Computed values

compound	space group	case	theory	remark	result
sinoite (disilicon dinitride oxide)	-	point defect S<sub>i</sub>, in the lowest form on its migration path	HSE06	not checked against measurements	lowest diagonal component of the elastic dipole tensor in its principal axes, for charge state -2 and a Fermi level at the valence band edge (positive if it swells the crystal) 4.7 eV; middle eigenvalue of the elastic dipole tensor, charge state -2, E<sub>F</sub> at the valence band maximum (positive for lattice expansion) 14.3 eV; largest elastic dipole eigenvalue at charge -2, Fermi energy at the valence-band maximum (positive if the lattice expands) 24.0 eV
cubic Y2O3	Ia-3	interstitial Fe, in the lowest form on its migration path	PBEsol	the supercell may bias an open shell's anisotropy; not checked against measurements	lowest diagonal component of the elastic dipole tensor in its principal axes, for charge state +3 and a Fermi level at the valence band edge (positive if it swells the crystal) 12.0 eV; middle eigenvalue of the elastic dipole tensor, charge state +3, E<sub>F</sub> at the valence band maximum (positive for lattice expansion) 13.8 eV; largest elastic dipole eigenvalue at charge +3, Fermi energy at the valence-band maximum (positive if the lattice expands) 16.8 eV
monoclinic hafnia	P2<sub>1</sub>/c	Si<sub>Hf</sub>–Al<sub>Hf</sub> complex, in its lowest form at each charge	HSE06	not checked against measurements	lowest diagonal component of the elastic dipole tensor in its principal axes, for charge state -1 and a Fermi level at the valence band edge (positive if it swells the crystal) -19.9 eV; middle eigenvalue of the elastic dipole tensor, charge state -1, E<sub>F</sub> at the valence band maximum (positive for lattice expansion) -7.5 eV; largest elastic dipole eigenvalue at charge -1, Fermi energy at the valence-band maximum (positive if the lattice expands) 3.5 eV
hafnium silicate	I4<sub>1</sub>/amd	P<sub>Si</sub>–N<sub>O</sub> complex, in its lowest form at each charge	DD-r2SCAN	the supercell may bias an open shell's anisotropy; not checked against measurements	lowest diagonal component of the elastic dipole tensor in its principal axes, for charge state +1 and a Fermi level at the valence band edge (positive if it swells the crystal) -2.4 eV; middle eigenvalue of the elastic dipole tensor, charge state +1, E<sub>F</sub> at the valence band maximum (positive for lattice expansion) -0.2 eV; largest elastic dipole eigenvalue at charge +1, Fermi energy at the valence-band maximum (positive if the lattice expands) 3.6 eV
bixbyite In2O3	Ia-3	Te on O's site, in its lowest form at each charge	r2SCAN	not checked against measurements	lowest principal value of the force dipole tensor at defect charge q = 0 (positive when it dilates the crystal) 22.3 eV; median of the three elastic dipole tensor eigenvalues for the defect with charge 0 (positive when the crystal tends to expand) 25.4 eV; highest principal component of the elastic dipole tensor, P<sub>max</sub> (charge state 0, positive for expansion of the host) 35.9 eV
diamond-cubic germanium	-	S<sub>Ge</sub>–B<sub>Ge</sub> complex, in its lowest form at each charge	DD-r2SCAN	-	lowest diagonal component of the elastic dipole tensor in its principal axes, for charge state +1 and a Fermi level at the valence band edge (positive if it swells the crystal) -9.9 eV; middle eigenvalue of the elastic dipole tensor, charge state +1, E<sub>F</sub> at the valence band maximum (positive for lattice expansion) -9.9 eV; largest elastic dipole eigenvalue at charge +1, Fermi energy at the valence-band maximum (positive if the lattice expands) 1.5 eV
A-lanthana	-	N<sub>O</sub>–Ge<sub>La</sub> complex, in its lowest form at each charge	r2SCAN	not checked against measurements	lowest principal value of the force dipole tensor at defect charge q = 0 (positive when it dilates the crystal) -6.9 eV; median of the three elastic dipole tensor eigenvalues for the defect with charge 0 (positive when the crystal tends to expand) -6.7 eV; highest principal component of the elastic dipole tensor, P<sub>max</sub> (charge state 0, positive for expansion of the host) 2.4 eV
zinc-blende indium phosphide	-	V<sub>In</sub>–Hf<sub>In</sub> complex, in the lowest form on its migration path	r2SCAN	this method missed its lab check	lowest diagonal component of the elastic dipole tensor in its principal axes, for charge state -2 and a Fermi level at the valence band edge (positive if it swells the crystal) -8.7 eV; middle eigenvalue of the elastic dipole tensor, charge state -2, E<sub>F</sub> at the valence band maximum (positive for lattice expansion) -8.1 eV; largest elastic dipole eigenvalue at charge -2, Fermi energy at the valence-band maximum (positive if the lattice expands) -7.7 eV
wurtzite gallium nitride	P6<sub>3</sub>mc	V<sub>Ga</sub>–B<sub>Ga</sub> complex, in its lowest form at each charge	HSE06	not checked against measurements	lowest diagonal component of the elastic dipole tensor in its principal axes, for charge state -1 and a Fermi level at the valence band edge (positive if it swells the crystal) -16.0 eV; middle eigenvalue of the elastic dipole tensor, charge state -1, E<sub>F</sub> at the valence band maximum (positive for lattice expansion) -11.5 eV; largest elastic dipole eigenvalue at charge -1, Fermi energy at the valence-band maximum (positive if the lattice expands) -9.3 eV
4H-SiC	P63mc	Cl on C's site next to Mg on Si's site, in its lowest form at each charge	HSE06	not checked against measurements	lowest diagonal component of the elastic dipole tensor in its principal axes, for charge state -1 and a Fermi level at the valence band edge (positive if it swells the crystal) 19.5 eV; middle eigenvalue of the elastic dipole tensor, charge state -1, E<sub>F</sub> at the valence band maximum (positive for lattice expansion) 27.7 eV; largest elastic dipole eigenvalue at charge -1, Fermi energy at the valence-band maximum (positive if the lattice expands) 30.4 eV
α-aluminum oxide	R-3c	point defect C<sub>i</sub>, in the lowest form on its migration path	PBEsol	depends on the cell's size; a rival form or path lies close; not checked against measurements	lowest diagonal component of the elastic dipole tensor in its principal axes, for charge state +4 and a Fermi level at the valence band edge (positive if it swells the crystal) 1.1 eV; middle eigenvalue of the elastic dipole tensor, charge state +4, E<sub>F</sub> at the valence band maximum (positive for lattice expansion) 1.1 eV; largest elastic dipole eigenvalue at charge +4, Fermi energy at the valence-band maximum (positive if the lattice expands) 53.6 eV
wurtzite ZnO	P63mc	Al on Zn's site next to Na on Zn's site, in its lowest form at each charge	DD-r2SCAN	not checked against measurements	lowest principal value of the force dipole tensor at defect charge q = 0 (positive when it dilates the crystal) 0.0 eV; median of the three elastic dipole tensor eigenvalues for the defect with charge 0 (positive when the crystal tends to expand) 1.0 eV; highest principal component of the elastic dipole tensor, P<sub>max</sub> (charge state 0, positive for expansion of the host) 2.4 eV
zinc-blende boron arsenide	-	H<sub>i</sub>–Be<sub>B</sub> complex, in its lowest form at each charge	r2SCAN	the pair may not be bound; not checked against measurements	lowest diagonal component of the elastic dipole tensor in its principal axes, for charge state -2 and a Fermi level at the valence band edge (positive if it swells the crystal) 7.6 eV; middle eigenvalue of the elastic dipole tensor, charge state -2, E<sub>F</sub> at the valence band maximum (positive for lattice expansion) 8.8 eV; largest elastic dipole eigenvalue at charge -2, Fermi energy at the valence-band maximum (positive if the lattice expands) 15.4 eV
zinc-blende gallium antimonide	-	V<sub>Sb</sub>–Ga<sub>Sb</sub> complex, in its lowest form at each charge	r2SCAN	not checked against measurements	lowest principal value of the force dipole tensor at defect charge q = 0 (positive when it dilates the crystal) -16.5 eV; median of the three elastic dipole tensor eigenvalues for the defect with charge 0 (positive when the crystal tends to expand) -5.7 eV; highest principal component of the elastic dipole tensor, P<sub>max</sub> (charge state 0, positive for expansion of the host) -2.2 eV
HfZrO4	Pc	Al on Hf's site next to La on Hf's site, an ordered alloy, in its lowest form at each charge	r2SCAN	not checked against measurements	lowest diagonal component of the elastic dipole tensor in its principal axes, for charge state -2 and a Fermi level at the valence band edge (positive if it swells the crystal) 4.0 eV; middle eigenvalue of the elastic dipole tensor, charge state -2, E<sub>F</sub> at the valence band maximum (positive for lattice expansion) 14.4 eV; largest elastic dipole eigenvalue at charge -2, Fermi energy at the valence-band maximum (positive if the lattice expands) 23.1 eV
cubic gallium phosphide	-	O<sub>P</sub>–Mg<sub>Ga</sub> complex, in its lowest form at each charge	r2SCAN	not checked against measurements	lowest diagonal component of the elastic dipole tensor in its principal axes, for charge state -2 and a Fermi level at the valence band edge (positive if it swells the crystal) -10.2 eV; middle eigenvalue of the elastic dipole tensor, charge state -2, E<sub>F</sub> at the valence band maximum (positive for lattice expansion) -8.9 eV; largest elastic dipole eigenvalue at charge -2, Fermi energy at the valence-band maximum (positive if the lattice expands) 4.5 eV